Calculated properties

Q: What does DD-PBE0 on HSE06 geometries give for the Be_Al-Sc_Al associate in wurtzite aluminium nitride in P6_3mc, No. 186 (charge +1, spin 1, about C1 symmetry, nucleus: Al with 4 N at 1.86 to 1.89 Å, 1.89 Å from the atom with the most spin)?
A: The e²qQ/h of ²⁷Al is 3.50 MHz and the site spin magnetisation (Voronoi-cell integration) is -0.001 electrons.

Task: estimate the r2SCAN on HSE06 geometries result for the point defect Ir_Al in alpha-aluminum(III) oxide in R-3c, No. 167 (charge +1, spin 1/2, about C3 symmetry, nucleus: Al with 6 O at 1.84 to 1.99 Å, 3.57 Å from the atom with the most spin, mean of 3 alike).
Answer: e²qQ/h of ²⁷Al 2.61 MHz and site spin magnetisation (Voronoi-cell integration) 0.002 electrons